Computed values

- Ga3AlB4N8 (#6), C-on-N substitution (C_N) (site 2 of 8), doped with 6.25% carbon: DFT (LDA) (remark: doubtful) total spin moment per cell 0.500 Bohr magnetons, maximum local spin moment 0.284 Bohr magnetons
- Zr2NiS4 (#8), neutral vacancy on the Zr sublattice (V_Zr) (7-fold site), 35-atom host supercell, chemical potentials taken from the elemental phases: WC (remark: doubtful: it includes the strain energy of another functional's geometry) defect formation energy 5.91 eV
- V3Rh7, (100) film, about 13 Å thick ({110} on the underlying cubic axes), with Au for the outermost Rh: DFT (PBEsol) workfunction 4.40 eV
- In2Ga3AlAs6 (#3), Mg-on-Ga substitution (Mg_Ga) (site 1 of 2), 1-in-6 replacement: DFT (r2SCAN) unit cell dimension a 5.800 Å, unit-cell edge length b 5.809 Å, length of lattice vector c 9.328 Å, average distance from the dopant site to its 4 nearest neighbors 2.578 Å, relative variation of the volume per atom 1.273 %
- Ag2NiCr2Se6 (#12), neutral antisite Ni on the Cr sublattice (Ni_Cr), simulation box of 33 atoms: optB88-vdW N(E) within ~0.4 eV of E_F 0.391 states/eV per atom, spin polarization near the Fermi level 2.67 %, total spin moment per cell 2.886 Bohr magnetons, maximum local spin moment 2.870 Bohr magnetons
- Cd5HgTe6 (R3), neutral Cd vacancy (site 2 of 3), 24-atom cell: DD-r2SCANH (remark: doubtful) computed widest band gap in the vicinity of the Fermi level 1.036 eV, total spin moment per cell 0.249 Bohr magnetons, maximum local spin moment 0.050 Bohr magnetons
- ordered MoS1.5Te0.5 (#12), two-dimensional (2D) nanosheet, layer count 3: r2SCAN+D3(BJ) (remark: doubtful) ionization energy 4.49 eV
- TaMo6 (#139), (100)-oriented surface, 6.3 Å thick layer: SevenNet-0 (machine-learned potential) surface formation energy 2.96 J/m^2
- PtSSe (#166), two-dimensional (2D) nanosheet, 1 ML: MS1 (remark: doubtful) ionization energy 5.73 eV
- Fe6SiSnGe (P-6): TASK N(E) within ~0.4 eV of E_F 0.528 states/eV per atom, spin polarization near the Fermi level -45.91 %, maximum local spin moment 2.706 Bohr magnetons
- CaMgGe (#62), As-on-Ge substitution (As_Ge), 1-in-8 replacement: hybrid DFT (HSE06) (remark: doubtful: it includes the strain energy of another functional's geometry) substitution energy -0.71 eV
- MgYAuCu (#216): SevenNet-0 (machine-learned potential) (remark: without LO-TO splitting) highest-frequency Γ mode without LO–TO splitting 199 cm-1